Computed values

TaN (Fm-3m), randomly placed Al atoms on Ta sites, 5.8 per 100 lattice sites, or 12% of the Ta sites by r2SCAN on PBEsol geometries (remark: the perfect host distorts too) → estimated relative weight of Ta states in the Fermi-level PDOS 86 %, estimated relative weight of N states in the Fermi-level PDOS 13 %, estimated relative weight of Al states in the Fermi-level PDOS 0.0 %